Computed values

4H-carborundum [#186], interstitial iridium atom, 4H polytype, charge +2, spin 1/2, about Cs symmetry, nucleus: Si with 4 C at 1.85 to 1.94 Å, 2.68 Å from the atom with the most spin by r2SCAN on HSE06 geometries (remark: this charge is never the stable one; sensitive to the k-mesh; the isotropic part lacks core polarization) → Fermi-contact hyperfine coupling a for silicon-29 -26.4 MHz, ²⁹Si anisotropic HFCC A<sub>aniso</sub> (A∥ = A<sub>iso</sub> + 2A_aniso) -1.38 MHz